Au3GeTl (P4mm, No. 99) by r2SCAN with spin-orbit coupling → average band spin splitting at the Fermi energy calculated with r2SCAN 140 meV
Na2AgBi2 (Amm2) by r2SCAN with spin-orbit coupling → average band spin splitting at the Fermi energy calculated with r2SCAN 68 meV